First-principles data

GaGeMoO6 [#102] by r2SCAN+U -> highest phonon frequency ω_max 841 cm⁻¹, average phonon wavenumber 413 cm⁻¹, first-moment Debye temperature 793 K, largest phonon DOS gap 0 cm⁻¹, zero-point vibrational energy 76.9 meV/atom, specific heat cv at 298 K 0.480 J g⁻¹ K⁻¹
Ca3MnNiO6 [#167], 300 K by r2SCAN+U -> lattice thermal conductivity along the a axis within a single 100 nm grain 3.1 W/(m·K), lattice thermal conductivity along the b axis within a single 100 nm grain 3.1 W/(m·K), c-axis lattice thermal conductivity of a single 100 nm grain 4.9 W/(m·K)
Ba3Hf2O9Zr [#164] by r²SCAN -> phonon free energy at 50 K 52 meV/atom, phonon free energy at 100 K 49 meV/atom, phonon free energy at 200 K 36 meV/atom, phonon free energy at 298 K 13 meV/atom, phonon free energy at 600 K -94 meV/atom, phonon free energy at 1000 K -293 meV/atom
TiP-type AsHf, CB electrons by r2SCAN + SOC (remark: The undoped crystal's own electrons and holes change the coefficient by 10 μV/K or more up to 10²¹ per cm³ at 300 K, up to 10²¹ at 600 K and up to 10²¹ at 900 K, and the second set's often at heavier doping and lower temperature too. Those values hang on the overlap, and on giving electrons and holes the same relaxation time. r2SCAN can close a real gap. HSE06 gives these bands no gap) -> peak τ-scaled power factor σS²/τ at room temperature 5.7 ×10¹⁰ W/(m K² s), peak τ-scaled power factor σS²/τ at 600 K 17 ×10¹⁰ W/(m K² s), peak τ-scaled power factor σS²/τ at 900 K 24 ×10¹⁰ W/(m K² s)